Simulation summary

| Formula | Symmetry | Case | Theory | Remark | Result |
|---|---|---|---|---|---|
| Ir(CO)$_{2}$ adsorbed on the Ir(111) surface | - | - | rev-vdW-DF2 | - | shortest bond from adsorbate Ir to surface Ir 2.63 Å; longest Ir-C bond length within the adsorbate 1.88 Å; C-O bond length within the adsorbate 1.15 Å |
| OH-terminated amorphous SiO$_{2}$ (4.1 OH nm⁻²) | - | reaction O-H* + Hf(NMe2)4 → O-Hf(NMe2)3* + HNMe2 (Hf(NMe2)4 = tetrakis(dimethylamido)hafnium) at a full inhibitor layer of 2,2,6,6-tetramethyl-3,5-heptanedione (enol) (bound by Hthd + OH* → C11H19O2* + H2O; 1.4 per nm²), 1.45 nm² cell | ωB97M-V//r²SCAN+rVV10 | not checked against measurements; from a constrained structure, not a true saddle; one patch of a glass that a learned potential made; the reference layer relaxed to a lower form; the slab has a lower form | transition-state energy (relative to the separated reactants) 0.19 eV; activation barrier (from the adsorbed state) 1.20 eV |
| the reaction Zn(C2H5)2* → Zn(C2H5)* + C2H5* on Ru(0001) | - | - | optB88-vdW//rev-vdW-DF2 | the same calculation in rev-vdW-DF2 missed its lab check; it probably has a faster way to split; no saddle was found on the path; a reactant or product has no intact minimum | energy of the proposed path's top relative to the gas-phase reactant -1.26 eV |
| the gas-phase oxidative addition Ir(acac) + H2O → IrH(acac)(OH) | - | acac: acetylacetonate | transition-state theory with Eckart tunneling on ωB97M-V//ωB97X-D3(BJ) | this method missed its lab check on rates; in ωB97M-V at 300 °C it's limited by collisions, so only an upper bound; overstated, as the saddle lies below the reactants; may be far slower at low pressure | log10 of the rate constant in cm³ molecule⁻¹ s⁻¹ (100 °C, high-pressure limit) -9.3; log10 of the rate constant in cm³ molecule⁻¹ s⁻¹ (200 °C, high-pressure limit) -9.2; log10 of the rate constant in cm³ molecule⁻¹ s⁻¹ (300 °C, high-pressure limit) -9.2; log10 of the rate constant in cm³ molecule⁻¹ s⁻¹ (400 °C, high-pressure limit) -9.3 |
| surface reaction W(N(CH$_{3}$)$_{2}$)2(ads) → W(N(CH$_{3}$)$_{2}$)(ads) + N(CH$_{3}$)$_{2}$(ads) on W(110) | - | - | rev-vdW-DF2 | this method puts whole depositions too far uphill | reaction energy (each species adsorbed separately) 0.87 eV |
| the gas-phase dissociative ionization e⁻ + Sn(O)Me → SnMe⁺ + O + 2 e⁻ | - | - | PBE0-D3(BJ)//ωB97X-D3(BJ) | not checked against measurements | thermochemical threshold energy at 0 K 10.42 eV |
| beta-Ga2O3 | C2/m | Sn on Ga's site, on the 4i site with 6 O neighbours at a mean 2.00 Å, in the growth that favours it most, with chemical potentials relative to the elements of 0 eV for Sn and -1.01 eV for Ga | r²SCAN with HSE06 band edges + a hydrogenic model with r²SCAN's band mass | not checked against measurements | formation energy with Fermi level at valence band top (charge 0) 1.22 eV |
| gaseous Rh(MeCp)(cod) | - | name: (1,5-cyclooctadiene)(methylcyclopentadienyl)rhodium | r²SCAN-D4//ωB97X-D3(BJ) | not checked against measurements; the ion is at best metastable | adiabatic electron affinity -0.20 eV; anion vertical detachment energy 0.22 eV |
| amorphous InGaZnO4 | - | O atom (bonded to 1 In, 1 Ga and 1 Zn at 1.84 to 2.06 Å), defect-free, quenched sample 3 | r2SCAN | such values missed their lab check; a learned potential made the glass | quadrupole coupling C_Q of ¹⁷O 5.06 MHz; field-gradient asymmetry η 0.41 |
| InP (F-43m) with 6.25% of the P atoms replaced by Se (1.2×10²¹ cm⁻³) | - | periodic array of neutral dopants, at the undoped r2SCAN+rVV10 lattice, no spin-orbit coupling | TASK on r²SCAN geometries | not checked against measurements | number of free electrons per dopant 1 |
| tetragonal rutile SnO$_{2}$ | - | nitrogen on the oxygen site (NO), in its lowest form at each charge | HSE06 | the supercell may bias an open shell's anisotropy; not checked against measurements | lowest principal value of the elastic dipole (positive if it expands the crystal) (charge 0) 2.4 eV; middle principal value of the elastic dipole (positive if it expands the crystal) (charge 0) 4.1 eV; highest principal value of the elastic dipole (positive if it expands the crystal) (charge 0) 5.2 eV |
| Pt(111) under 1.5% of biaxial compression | - | - | RPBE | - | work function 5.57 eV |